{"compound": "Co2Zn9Zr3", "space_group": "Immm, No. 71", "method": "r2SCAN meta-GGA", "average volume of zirconium atoms by Bader partitioning [Å^3]": 15.3, "average volume of cobalt atoms by Bader partitioning [Å^3]": 14.0, "average volume of zinc atoms by Bader partitioning [Å^3]": 15.6}
{"compound": "BeKS3Ti", "space_group": "Cmcm, No. 63", "method": "r2SCAN meta-GGA", "EFG tensor eigenvalue Vzz for K [×10²¹ V/m²]": -1.37, "(Vxx − Vyy)/Vzz at the K site": 0.85, "modulus of the potassium nuclear quadrupole coupling e²Qq/h [MHz]": 2.00, "highest K NQR frequency [MHz]": 1.11, "EFG tensor eigenvalue Vzz for Be [×10²¹ V/m²]": -0.20, "(Vxx − Vyy)/Vzz at the Be site": 0.64}